First-principles data

Crystal & Space group & Case & Theory & Remark & Result & observed \\
\hline
TiSiC2 & Cm & As substituting for C (site 8 of 8), 1 in 24 & HSE06 & doubtful: the moment doesn't fit the electron count, so bands are partly filled on this k-mesh & computed max. energy gap near EF 0.875 eV; computed energy gap between occupied and unoccupied states 0.000 eV; net spin magnetic moment per cell 0.500 Bohr magnetons; highest spin moment of any atom 0.091 Bohr magnetons & - \\
hexagonal lanthanum oxide & - & - & PBEsol & - & unit-cell edge length a 3.910 Å; unit-cell edge length c 6.044 Å & a = 3.94, c = 6.13 Å (hexagonal) \\
Fe4CoPt2Ni & #38 & gallium incorporated on the platinum sublattice (site 1 of 2), doped with 12.5% gallium & WC & - & density of states N(E) averaged over approximately EF ± 0.4 eV 0.982 states/eV per atom; spin polarization near the Fermi level -40.48 %; net spin magnetic moment per cell 52.76 Bohr magnetons; highest spin moment of any atom 2.677 Bohr magnetons & - \\
WMnCo2P2 & Pmn21 & - & PBEsol & - & E_form -0.61 eV atom⁻¹ & - \\
GST124 & #160 & atomically thin sheet, thickness of 2 layers & r2SCAN & doubtful & ionization energy 4.18 eV & - \\
InGa2AsSb2 & #156 & (11-20) surface, 8.8 Å thick layer & BLYP & doubtful: it includes the strain energy of another functional's geometry & E_surf 0.22 J m-2 & - \\
ScAlN2 & #65 & neutral aluminum monovacancy, biaxial ε∥ = +1.6% in (110) ({100} in cubic indices), 32 atoms/cell, μi from the pure elements & PET-OMat-S (machine-learned potential) & - & defect formation energy 5.84 eV & - \\
Li2Ag5 & #12 & (100) surface, 14.6 Å thick layer & PBEsol & - & E_surf 1.12 J m-2 & - \\
Si3CGe2 & #8 & neutral silicon monovacancy (next to 1 C), 30-atom simulation cell, with respect to the elemental phases & PET-MAD-S 1.6 (machine-learned potential) & - & defect formation energy 2.14 eV & - \\
C15 TaV2 & - & neutral vanadium monovacancy, V-rich limit, 24-atom supercell & PBEsol & - & defect formation energy 2.74 eV & - \\
Cd5S3SeTe & #160 & (11-20) surface, 8.5 Å thick layer & r2SCAN & - & computed minimum vertical band gap 1.802 eV & - \\
ScMnAu4 & #12 & (010) surface, 3.6 Å thick layer & LDA & - & density of states N(E) averaged over approximately EF ± 0.2 eV 0.523 states/eV per atom; spin polarization near the Fermi level -32.99 %; highest spin moment of any atom 4.053 Bohr magnetons & - \\
GaAl2N3 & Cm & neutral Ga vacancy (site 2 of 2), 24-atom cell, from the pure elements & LDA & doubtful: it includes the strain energy of another functional's geometry & defect formation energy 8.06 eV & - \\
NbSnS4 & #10 & atomically thin sheet, 1 monolayer & optB88-vdW & - & cleavage energy Ecl 0.43 J m-2 & - \\
rutile ZnF2 & P42/mnm & (110) surface, 10.2 Å film & PBE0@PBE & - & computed minimum vertical band gap 6.420 eV & bulk ZnF2 (P42/mnm): band gap = 7.0 eV \\
Zn4S3Se & #156 & chlorine incorporated on the sulfur sublattice (site 1 of 3), on 1 of 12 sublattice sites & PET-OMat-S (machine-learned potential) & - & energy of substitution 0.63 eV & - \\